First-principles data

We ran rev-vdW-DF2 on Hf(CH3)(NH3)Cp2 adsorbed on Hf/N-terminated HfN(100) and found that its Bader charge on the adsorbate (net) is -0.65 e, its ΔΦ<sub>ads</sub> at an area of 1.54 nm² per adsorbate is -0.18 eV and its highest harmonic vibrational frequency of the adsorbate is 3440 cm-1.
We ran optB88-vdW//rev-vdW-DF2 on the reaction Ru(cymene)(chd)* → Ru(chd)* + cymene* on Ru(10-15) precovered with 0.6 cymene per nm² (1.69 nm² cell, chd: 1,3-cyclohexadiene, cymene: p-cymene) (remark: the same calculation in rev-vdW-DF2 missed its lab check on clean surfaces' barriers; an adsorbate's ring lies on the surface, and has nearly left its metal; it may split as it lands; the barrier may be far too high, as the path may not begin at the reactant's lowest pose; the search may have missed a lower arrangement of the layer) and found that its forward activation barrier from the adsorbed reactant is 0.72 eV.
When N_O + H near the interface of amorphous HfO<sub>2</sub> on amorphous In<sub>2</sub>O<sub>3</sub> (0.6 Å into the amorphous In2O3 from interface 1) is calculated with hybrid DFT (HSE06) (remark: one site in one model; the passivant doesn't stay bonded at the defect; its depth differs with its charge; this method missed its lab check), the one third of the trace of the 14N hyperfine tensor A, atom with the most spin, charge state +1 is 30.1 MHz.
When H<sub>2</sub> on Mo(321) with 7.2 preadsorbed Br atoms per nm² (1.11 nm² cell) is calculated with rev-vdW-DF2 (remark: this method missed its lab check on clean surfaces; it may split as it lands), the adsorption energy relative to that on the clean surface (positive = destabilized) is 0.23 eV.